* Ba2PtInO6 (space group R-3m), In 3d core level, reference: indium, in space group 139: r²SCAN binding energy relative to the Fermi level 442.54 eV, BE shift -1.36 eV, initial-state component of the XPS chemical shift -2.27 eV, final-state contribution to the CLS 0.92 eV